When TeSe$_2$ in R-3m is calculated with r2SCAN+rVV10, the Te–Se nearest-neighbor distance is 2.82 Å.

When ThSe$_3$ in P2$_1$/m is calculated with r2SCAN+rVV10, the d$_{NN}$(Se–Se) is 2.37 Å and the Th–Se nearest-neighbor distance is 2.96 Å.

We ran r²SCAN on Ba$_2$Nb$_2$O$_7$ in C2/m and found that its Nb–O nearest-neighbor distance is 1.83 Å and its Ba–O nearest-neighbor distance is 2.67 Å.

When monoclinic KHoW$_2$O$_8$ is calculated with r²SCAN, the W–O nearest-neighbor distance is 1.78 Å, the Ho–O nearest-neighbor distance is 2.25 Å and the K–O nearest-neighbor distance is 2.77 Å.

When Zn$_3$Al$_2$S$_6$ in R3 is calculated with r²SCAN, the Zn–S nearest-neighbor distance is 2.25 Å and the Al–S nearest-neighbor distance is 2.26 Å.

We ran r²SCAN on MgRu$_2$O$_6$ in P321 and found that its Ru–O nearest-neighbor distance is 1.92 Å and its Mg–O nearest-neighbor distance is 2.01 Å.

We ran r²SCAN on Bi$_3$SnO$_7$ in C222$_1$ and found that its Sn–O nearest-neighbor distance is 2.04 Å and its Bi–O nearest-neighbor distance is 2.22 Å.

We ran r2SCAN+U on hexagonal delafossite AgFeO$_2$ and found that its Fe–O nearest-neighbor distance is 2.03 Å and its Ag–O nearest-neighbor distance is 2.09 Å.

We ran r2SCAN+U on La$_4$Ti$_9$Si$_4$O$_{30}$ in C2/m and found that its Si–O nearest-neighbor distance is 1.59 Å, its Ti–O nearest-neighbor distance is 1.84 Å and its La–O nearest-neighbor distance is 2.48 Å.

When Zn$_2$Sn$_2$As$_3$N in C2 is calculated with r²SCAN, the Zn–N nearest-neighbor distance is 2.04 Å, the Sn–N nearest-neighbor distance is 2.15 Å and the Zn–As nearest-neighbor distance is 2.45 Å.

We ran r2SCAN+U on Sr2TaMoO6 in I4/m and found that its Ta–O nearest-neighbor distance is 1.98 Å, its Mo–O nearest-neighbor distance is 2.10 Å and its Sr–O nearest-neighbor distance is 2.61 Å.

We ran r²SCAN on FeCr$_2$S$_4$ in C2/m and found that its Cr–S nearest-neighbor distance is 2.35 Å and its Fe–S nearest-neighbor distance is 2.43 Å.

We ran r2SCAN+U on SrFeP2O7 in P21/c and found that its P–O nearest-neighbor distance is 1.51 Å, its Fe–O nearest-neighbor distance is 1.99 Å and its Sr–O nearest-neighbor distance is 2.54 Å.

We ran r2SCAN+rVV10 on tetragonal Ag2MgSiTe4 in #121 and found that its Si–Te nearest-neighbor distance is 2.53 Å, its Ag–Te nearest-neighbor distance is 2.76 Å and its Mg–Te nearest-neighbor distance is 2.83 Å.

We ran r²SCAN on LiCa$_3$RuO$_6$ in R-3c and found that its Ru–O nearest-neighbor distance is 1.95 Å, its Li–O nearest-neighbor distance is 2.21 Å and its Ca–O nearest-neighbor distance is 2.32 Å.

When SrFe$_3$(P$_2$O$_7$)$_2$ in P2$_1$/c is calculated with r2SCAN+U, the P–O nearest-neighbor distance is 1.51 Å, the Fe–O nearest-neighbor distance is 2.08 Å and the Sr–O nearest-neighbor distance is 2.58 Å.